Relaxed structures from a DFT study of interstitial O at the Frank partial of vacancy type in Si (Fd-3m)

They can include metastable forms and reference structures, such as a clean host or a free molecule. Learned potentials proposed many of the starting structures, and made any amorphous part.

The defect in the dipole's cell (OSi616), relaxed in r2SCAN:
617
Lattice="21.269 -20.057 -2.2998 19.0102 20.057 1.6686 0 0 15.3992" pbc="T T T"
Si 31.859 -7.036 -0.566
Si 34.04 -6.04 -0.588
Si 34.048 -3.645 -0.61
Si 29.599 -3.13 -0.599
Si 36.288 -2.785 -0.617
Si 29.718 -10.588 -0.452
Si 23.007 -13.379 -0.359
Si 23.034 -11.027 -0.365
Si 25.262 -10.153 -0.396
Si 25.293 -7.794 -0.398
Si 20.737 -7.296 -0.359
Si 27.484 -6.786 -0.437
Si 20.726 -4.989 -0.356
Si 27.513 -4.408 -0.422
Si 22.926 -4.213 -0.368
Si 18.582 -1.135 -0.37
Si 18.459 -17.273 -0.324
Si 20.728 -16.519 -0.338
Si 20.752 -14.169 -0.335
Si 16.194 -13.318 -0.293
Si 16.204 -10.956 -0.289
Si 18.485 -10.339 -0.327
Si 18.498 -8.021 -0.336
Si 14.018 -6.881 -0.291
Si 14.032 -4.548 -0.329
Si 16.337 -4.17 -0.346
Si 22.752 -1.933 -0.3
Si 11.761 -9.714 -0.187
Si 11.729 -7.327 -0.159
Si 24.862 -1.113 -0.233
Si 7.361 -6.056 -0.082
Si 24.841 1.154 -0.14
Si 7.394 -3.637 -0.041
Si 9.662 -2.887 -0.047
Si 2.826 -0.381 0.044
Si 27.122 1.376 0.009
Si 7.315 0.44 0.131
Si 9.549 -0.347 0.24
Si 30.741 0.385 1.137
Si 32.978 -0.416 1.217
Si 30.744 -3.89 1.321
Si 32.92 -2.858 1.316
Si 13.167 -1.367 1.275
Si 39.729 -0.379 1.317
Si 37.492 0.4 1.303
Si 30.726 -6.318 1.37
Si 15.444 -1.137 1.429
Si 30.628 2.924 1.411
Si 32.901 3.663 1.388
Si 32.93 6.081 1.421
Si 26.377 -13.251 1.536
Si 26.403 -10.875 1.523
Si 28.582 -9.874 1.481
Si 28.618 -7.484 1.475
Si 24.124 -7.134 1.534
Si 24.119 -4.807 1.548
Si 26.307 -3.856 1.522
Si 15.423 1.128 1.524
Si 28.552 7.366 1.509
Si 28.522 9.748 1.531
Si 21.875 -17.285 1.583
Si 24.13 -16.486 1.572
Si 17.327 -14.122 1.622
Si 24.15 -14.122 1.562
Si 19.604 -13.42 1.593
Si 19.627 -11.082 1.593
Si 21.881 -10.313 1.564
Si 15.11 -10.096 1.643
Si 21.897 -7.98 1.561
Si 15.105 -7.752 1.628
Si 17.395 -7.243 1.591
Si 17.413 -4.945 1.579
Si 19.63 -4.226 1.571
Si 12.962 -3.655 1.594
Si 19.599 -1.921 1.56
Si 21.742 -1.149 1.618
Si 17.53 1.951 1.595
Si 26.251 4.564 1.647
Si 26.267 6.899 1.616
Si 21.803 10.356 1.648
Si 24.085 10.975 1.616
Si 24.098 13.338 1.625
Si 12.837 -10.647 1.719
Si 26.064 -1.569 1.7
Si 21.694 1.151 1.669
Si 17.357 4.23 1.675
Si 23.946 4.186 1.658
Si 12.775 4.425 1.737
Si 19.557 5.007 1.664
Si 19.549 7.313 1.673
Si 14.994 7.811 1.712
Si 21.788 8.038 1.652
Si 15.026 10.17 1.713
Si 17.255 11.044 1.685
Si 17.284 13.397 1.682
Si 19.54 14.187 1.663
Si 19.569 16.537 1.67
Si 21.842 17.291 1.662
Si 8.413 -6.998 1.83
Si 10.657 -6.371 1.79
Si 10.66 -3.952 1.837
Si 23.837 1.915 1.763
Si 12.804 6.803 1.751
Si 10.566 10.612 1.761
Si 3.981 -3.554 1.912
Si 6.251 -2.804 1.901
Si 4.002 2.802 1.946
Si 10.694 3.149 1.931
Si 6.236 3.664 1.935
Si 6.246 6.06 1.908
Si 8.423 7.063 1.875
Si 6.2 -0.389 2.03
Si 27.682 0.135 2.001
Si 3.965 0.408 1.982
Si 10.565 0.683 2.221
Si 29.708 -0.665 2.959
Si 12.601 -0.117 3.144
Si 34.056 -3.649 3.24
Si 29.59 -3.137 3.232
Si 36.291 -2.786 3.232
Si 36.335 -0.392 3.204
Si 34.099 0.406 3.163
Si 31.869 -7.053 3.29
Si 34.044 -6.045 3.261
Si 34.043 2.821 3.291
Si 36.312 3.571 3.273
Si 29.719 -10.592 3.399
Si 27.481 -6.789 3.41
Si 27.507 -4.411 3.422
Si 16.438 -1.902 3.372
Si 14.22 1.584 3.447
Si 29.621 3.98 3.365
Si 29.625 6.397 3.404
Si 31.871 7.021 3.361
Si 18.45 -17.276 3.521
Si 20.722 -16.521 3.509
Si 20.749 -14.171 3.513
Si 23.004 -13.381 3.49
Si 23.032 -11.029 3.484
Si 18.482 -10.342 3.522
Si 25.26 -10.155 3.453
Si 18.494 -8.024 3.513
Si 25.291 -7.795 3.451
Si 20.733 -7.298 3.49
Si 20.721 -4.992 3.493
Si 14.03 -4.55 3.52
Si 16.334 -4.171 3.503
Si 22.92 -4.215 3.48
Si 22.74 -1.936 3.548
Si 18.577 -1.135 3.47
Si 18.528 1.165 3.523
Si 25.176 7.769 3.544
Si 25.174 10.114 3.535
Si 27.446 10.672 3.471
Si 16.188 -13.324 3.555
Si 16.2 -10.962 3.56
Si 14.016 -6.884 3.558
Si 24.847 -1.114 3.614
Si 20.668 1.937 3.578
Si 27.316 3.673 3.575
Si 13.975 3.87 3.636
Si 20.648 4.243 3.586
Si 16.164 4.822 3.612
Si 22.865 4.963 3.58
Si 16.162 7.149 3.629
Si 22.887 7.26 3.575
Si 18.388 7.995 3.604
Si 18.407 10.328 3.605
Si 13.885 10.89 3.644
Si 20.661 11.097 3.58
Si 13.912 13.267 3.633
Si 20.687 13.436 3.583
Si 16.141 14.138 3.611
Si 22.964 14.138 3.559
Si 16.163 16.501 3.606
Si 18.422 17.3 3.599
Si 11.76 -9.719 3.662
Si 11.727 -7.331 3.69
Si 24.822 1.151 3.711
Si 11.669 7.5 3.687
Si 11.705 9.891 3.68
Si 7.361 -6.056 3.771
Si 7.394 -3.637 3.81
Si 9.662 -2.887 3.804
Si 9.55 3.897 3.849
Si 9.563 6.329 3.798
Si 2.834 -0.382 3.898
Si 0.592 0.394 3.879
Si 27.099 1.382 3.864
Si 7.37 2.877 3.863
Si 7.315 0.44 3.981
Si 9.549 -0.347 4.09
Si 30.739 0.363 4.902
Si 13.173 -1.367 5.126
Si 32.974 -0.426 5.054
Si 37.47 0.397 5.139
Si 30.725 -6.321 5.212
Si 30.739 -3.891 5.157
Si 32.918 -2.864 5.159
Si 39.715 -0.379 5.16
Si 30.621 2.902 5.236
Si 32.892 3.651 5.231
Si 28.581 -9.876 5.33
Si 28.617 -7.486 5.322
Si 15.451 -1.137 5.281
Si 32.924 6.071 5.268
Si 21.869 -17.286 5.431
Si 24.127 -16.487 5.421
Si 24.148 -14.124 5.411
Si 19.6 -13.423 5.442
Si 26.375 -13.253 5.385
Si 19.625 -11.084 5.442
Si 26.401 -10.876 5.372
Si 21.878 -10.315 5.413
Si 21.894 -7.983 5.41
Si 17.391 -7.246 5.441
Si 24.12 -7.137 5.382
Si 17.409 -4.948 5.428
Si 24.113 -4.81 5.395
Si 19.625 -4.229 5.419
Si 26.3 -3.86 5.367
Si 12.963 -3.656 5.444
Si 19.58 -1.923 5.404
Si 15.427 1.128 5.378
Si 28.553 7.348 5.351
Si 28.522 9.736 5.377
Si 17.323 -14.125 5.47
Si 15.107 -10.1 5.492
Si 15.103 -7.755 5.477
Si 26.044 -1.576 5.546
Si 21.717 -1.149 5.458
Si 21.667 1.151 5.512
Si 17.534 1.95 5.45
Si 17.358 4.229 5.527
Si 23.939 4.189 5.505
Si 26.244 4.568 5.495
Si 19.559 5.005 5.518
Si 26.263 6.9 5.464
Si 19.549 7.312 5.526
Si 21.789 8.036 5.506
Si 21.803 10.355 5.501
Si 17.256 11.043 5.535
Si 24.085 10.974 5.469
Si 24.097 13.337 5.477
Si 17.286 13.395 5.533
Si 19.541 14.185 5.513
Si 19.57 16.536 5.521
Si 21.844 17.29 5.513
Si 12.834 -10.653 5.568
Si 10.658 -6.373 5.64
Si 23.803 1.921 5.599
Si 12.776 4.425 5.586
Si 12.805 6.803 5.599
Si 14.995 7.81 5.562
Si 15.027 10.169 5.563
Si 10.571 10.6 5.615
Si 8.415 -7.004 5.679
Si 10.661 -3.953 5.687
Si 8.424 7.06 5.725
Si 3.981 -3.554 5.763
Si 6.251 -2.803 5.752
Si 27.66 0.128 5.836
Si 3.967 0.408 5.835
Si 4.003 2.802 5.797
Si 10.695 3.149 5.78
Si 6.237 3.663 5.785
Si 6.247 6.058 5.758
Si 6.202 -0.389 5.882
Si 10.566 0.682 6.071
Si 29.702 -0.681 6.722
Si 36.33 -0.393 7.049
Si 12.602 -0.118 6.993
Si 34.094 0.401 7.008
Si 31.869 -7.057 7.133
Si 34.043 -6.046 7.109
Si 34.053 -3.651 7.087
Si 29.586 -3.148 7.066
Si 36.288 -2.787 7.08
Si 34.037 2.816 7.137
Si 36.307 3.568 7.12
Si 29.719 -10.594 7.248
Si 16.445 -1.901 7.227
Si 29.619 3.961 7.207
Si 29.623 6.383 7.249
Si 31.867 7.014 7.208
Si 23.003 -13.382 7.339
Si 23.031 -11.03 7.333
Si 25.259 -10.156 7.301
Si 25.288 -7.797 7.299
Si 20.729 -7.302 7.339
Si 27.479 -6.792 7.257
Si 20.715 -4.996 7.341
Si 27.501 -4.415 7.265
Si 22.912 -4.22 7.327
Si 18.586 -1.136 7.329
Si 14.218 1.585 7.298
Si 27.449 10.663 7.321
Si 18.445 -17.275 7.371
Si 20.719 -16.522 7.359
Si 20.748 -14.171 7.362
Si 16.186 -13.327 7.404
Si 16.198 -10.964 7.409
Si 18.479 -10.345 7.372
Si 18.491 -8.027 7.362
Si 14.016 -6.884 7.408
Si 14.032 -4.55 7.37
Si 16.336 -4.171 7.354
Si 22.702 -1.944 7.386
Si 24.798 -1.116 7.44
Si 18.537 1.164 7.381
Si 20.679 1.934 7.441
Si 27.311 3.675 7.419
Si 20.653 4.24 7.44
Si 22.872 4.956 7.438
Si 22.891 7.255 7.429
Si 25.181 7.763 7.4
Si 25.176 10.109 7.387
Si 20.66 11.097 7.431
Si 20.686 13.436 7.434
Si 22.963 14.138 7.411
Si 18.422 17.301 7.449
Si 11.761 -9.721 7.511
Si 11.728 -7.332 7.539
Si 24.778 1.15 7.538
Si 13.974 3.871 7.487
Si 16.163 4.822 7.463
Si 16.161 7.15 7.48
Si 11.671 7.494 7.538
Si 18.388 7.995 7.455
Si 11.709 9.882 7.531
Si 18.406 10.328 7.456
Si 13.887 10.888 7.494
Si 13.915 13.265 7.483
Si 16.142 14.138 7.461
Si 16.164 16.501 7.456
Si 7.362 -6.057 7.619
Si 9.565 6.326 7.648
Si 7.395 -3.638 7.659
Si 9.663 -2.887 7.653
Si 2.825 -0.381 7.747
Si 0.579 0.394 7.726
Si 27.046 1.389 7.671
Si 7.371 2.877 7.713
Si 9.551 3.895 7.699
Si 7.317 0.44 7.831
Si 9.55 -0.348 7.94
Si 30.745 0.348 8.636
Si 32.968 -0.433 8.899
Si 30.735 -3.905 8.994
Si 32.913 -2.869 9.008
Si 13.172 -1.368 8.975
Si 39.707 -0.378 9.011
Si 37.459 0.397 8.991
Si 30.726 -6.328 9.054
Si 15.45 -1.138 9.131
Si 30.62 2.878 9.078
Si 32.886 3.647 9.075
Si 32.921 6.068 9.116
Si 26.375 -13.253 9.235
Si 26.401 -10.877 9.221
Si 28.581 -9.877 9.178
Si 28.615 -7.49 9.168
Si 24.117 -7.14 9.23
Si 24.106 -4.814 9.241
Si 26.289 -3.863 9.206
Si 15.425 1.128 9.228
Si 28.561 7.335 9.205
Si 28.526 9.727 9.228
Si 21.869 -17.285 9.28
Si 24.126 -16.487 9.27
Si 17.326 -14.12 9.32
Si 24.148 -14.124 9.261
Si 19.602 -13.421 9.291
Si 19.626 -11.083 9.291
Si 21.879 -10.316 9.262
Si 15.11 -10.098 9.342
Si 21.892 -7.984 9.259
Si 15.105 -7.753 9.327
Si 17.394 -7.244 9.291
Si 17.413 -4.946 9.279
Si 19.63 -4.227 9.272
Si 12.964 -3.656 9.293
Si 19.596 -1.921 9.265
Si 21.738 -1.152 9.326
Si 17.533 1.95 9.302
Si 26.272 6.888 9.32
Si 24.086 10.974 9.319
Si 24.098 13.337 9.327
Si 12.837 -10.652 9.417
Si 25.964 -1.589 9.375
Si 21.691 1.148 9.375
Si 17.358 4.229 9.377
Si 23.953 4.177 9.362
Si 12.775 4.425 9.438
Si 26.262 4.551 9.357
Si 19.559 5.005 9.368
Si 19.55 7.311 9.375
Si 14.994 7.811 9.413
Si 21.79 8.036 9.356
Si 15.026 10.171 9.415
Si 21.804 10.355 9.351
Si 17.255 11.044 9.386
Si 17.284 13.397 9.384
Si 19.54 14.187 9.364
Si 19.569 16.537 9.371
Si 21.842 17.291 9.363
Si 8.416 -7.003 9.527
Si 10.658 -6.373 9.489
Si 10.661 -3.953 9.536
Si 23.836 1.906 9.472
Si 12.804 6.803 9.453
Si 10.571 10.598 9.461
Si 3.981 -3.554 9.612
Si 6.251 -2.803 9.601
Si 27.558 0.109 9.597
Si 4.001 2.802 9.645
Si 10.694 3.149 9.631
Si 6.235 3.663 9.634
Si 6.246 6.058 9.608
Si 8.423 7.059 9.574
Si 6.2 -0.389 9.73
Si 3.964 0.408 9.682
Si 10.566 0.683 9.921
Si 29.588 -0.777 10.313
Si 12.601 -0.118 10.843
Si 34.047 -3.641 10.943
Si 29.544 -3.17 10.885
Si 36.283 -2.782 10.931
Si 36.31 -0.387 10.902
Si 34.069 0.419 10.862
Si 31.86 -7.04 10.99
Si 34.038 -6.038 10.964
Si 34.031 2.833 10.992
Si 36.305 3.572 10.972
Si 29.717 -10.588 11.099
Si 25.283 -7.802 11.147
Si 27.471 -6.802 11.103
Si 27.482 -4.432 11.107
Si 16.443 -1.901 11.077
Si 14.218 1.584 11.148
Si 29.648 3.932 11.083
Si 29.636 6.365 11.105
Si 31.873 7.016 11.059
Si 18.447 -17.273 11.22
Si 20.72 -16.521 11.208
Si 20.748 -14.171 11.212
Si 23.003 -13.382 11.189
Si 23.03 -11.031 11.183
Si 18.49 -10.334 11.222
Si 25.258 -10.159 11.151
Si 18.499 -8.018 11.213
Si 20.737 -7.296 11.19
Si 20.725 -4.991 11.194
Si 14.032 -4.55 11.22
Si 16.337 -4.171 11.204
Si 22.924 -4.217 11.183
Si 18.584 -1.136 11.18
Si 18.537 1.164 11.23
Si 25.182 7.762 11.247
Si 25.177 10.108 11.235
Si 27.449 10.664 11.167
Si 16.207 -13.303 11.256
Si 16.211 -10.947 11.26
Si 14.017 -6.884 11.258
Si 22.731 -1.941 11.262
Si 24.836 -1.126 11.337
Si 20.679 1.934 11.29
Si 27.339 3.636 11.278
Si 13.974 3.87 11.337
Si 20.653 4.24 11.288
Si 16.163 4.822 11.312
Si 22.873 4.956 11.283
Si 16.161 7.149 11.33
Si 22.892 7.254 11.276
Si 18.388 7.996 11.305
Si 18.406 10.328 11.306
Si 13.884 10.893 11.345
Si 20.66 11.097 11.28
Si 13.91 13.27 11.336
Si 20.686 13.436 11.283
Si 16.139 14.14 11.312
Si 22.963 14.139 11.26
Si 16.16 16.504 11.306
Si 18.418 17.302 11.299
Si 11.762 -9.719 11.36
Si 11.729 -7.331 11.389
Si 24.852 1.139 11.409
Si 11.669 7.5 11.39
Si 11.705 9.89 11.385
Si 7.361 -6.057 11.468
Si 7.394 -3.638 11.508
Si 9.662 -2.887 11.503
Si 27.137 1.335 11.544
Si 9.55 3.897 11.549
Si 9.563 6.329 11.499
Si 2.826 -0.381 11.595
O 30.092 0.14 11.574
Si 0.58 0.394 11.573
Si 7.37 2.877 11.563
Si 7.315 0.44 11.68
Si 9.549 -0.347 11.789
Si 30.716 -3.842 12.848
Si 13.171 -1.368 12.825
Si 33.052 -0.407 12.821
Si 37.462 0.399 12.837
Si 30.715 -6.289 12.91
Si 32.914 -2.845 12.866
Si 39.709 -0.377 12.857
Si 28.581 -9.868 13.029
Si 28.614 -7.475 13.02
Si 15.449 -1.138 12.981
Si 30.893 0.504 12.953
Si 30.674 2.986 13.043
Si 32.931 3.702 12.951
Si 32.949 6.105 12.972
Si 28.561 7.343 13.047
Si 21.871 -17.285 13.13
Si 24.128 -16.486 13.12
Si 24.149 -14.122 13.111
Si 19.608 -13.417 13.144
Si 26.376 -13.25 13.085
Si 19.63 -11.078 13.142
Si 26.402 -10.872 13.071
Si 21.883 -10.312 13.114
Si 21.899 -7.98 13.111
Si 17.397 -7.241 13.141
Si 24.125 -7.135 13.084
Si 17.415 -4.944 13.129
Si 24.122 -4.809 13.098
Si 19.632 -4.226 13.122
Si 26.314 -3.863 13.072
Si 12.963 -3.657 13.143
Si 19.592 -1.92 13.116
Si 15.425 1.127 13.078
Si 28.525 9.733 13.073
Si 17.333 -14.115 13.173
Si 15.115 -10.091 13.193
Si 15.108 -7.748 13.178
Si 21.732 -1.15 13.178
Si 21.701 1.151 13.219
Si 17.533 1.95 13.151
Si 17.358 4.229 13.226
Si 23.952 4.181 13.207
Si 26.261 4.549 13.193
Si 19.559 5.005 13.216
Si 26.273 6.887 13.163
Si 19.55 7.312 13.224
Si 21.79 8.036 13.204
Si 21.804 10.355 13.199
Si 17.254 11.045 13.235
Si 24.086 10.974 13.167
Si 24.098 13.337 13.176
Si 17.284 13.397 13.233
Si 19.539 14.187 13.213
Si 19.568 16.538 13.22
Si 21.842 17.292 13.212
Si 12.842 -10.64 13.27
Si 10.658 -6.372 13.339
Si 26.079 -1.577 13.251
Si 23.848 1.91 13.31
Si 12.774 4.426 13.286
Si 12.804 6.804 13.301
Si 14.993 7.811 13.262
Si 15.025 10.171 13.264
Si 10.566 10.609 13.316
Si 8.415 -7.002 13.376
Si 10.66 -3.953 13.386
Si 8.423 7.062 13.425
Si 3.981 -3.554 13.461
Si 6.251 -2.803 13.45
Si 27.714 0.117 13.55
Si 3.965 0.408 13.531
Si 4.001 2.803 13.495
Si 10.693 3.149 13.48
Si 6.235 3.664 13.484
Si 6.245 6.059 13.458
Si 6.2 -0.389 13.579
Si 10.563 0.683 13.77
Si 29.723 -0.659 14.605
Si 12.598 -0.118 14.691
Si 36.365 -0.391 14.773
Si 34.15 0.419 14.752
Si 36.325 3.578 14.829
Si 16.442 -1.901 14.927
Si 34.061 2.836 14.851
Si 29.628 4.024 14.95
Si 31.878 7.032 14.913
Si 14.214 1.584 14.996
Si 29.628 6.424 14.968
Si 27.448 10.666 15.015
Si 18.541 1.165 15.076
Si 20.685 1.935 15.134
Si 27.326 3.672 15.127
Si 20.653 4.241 15.136
Si 22.872 4.957 15.13
Si 22.891 7.256 15.124
Si 25.182 7.762 15.092
Si 25.177 10.109 15.083
Si 20.66 11.098 15.129
Si 20.686 13.437 15.132
Si 22.963 14.139 15.108
Si 18.419 17.302 15.148
Si 13.973 3.871 15.186
Si 16.162 4.823 15.16
Si 16.16 7.15 15.178
Si 11.669 7.499 15.239
Si 18.387 7.997 15.153
Si 11.705 9.89 15.233
Si 18.406 10.329 15.154
Si 13.885 10.892 15.194
Si 13.911 13.269 15.184
Si 16.139 14.141 15.16
Si 16.16 16.505 15.155
Si 9.563 6.329 15.348
Si 0.581 0.395 15.422
Si 7.37 2.877 15.412
Si 9.55 3.897 15.399
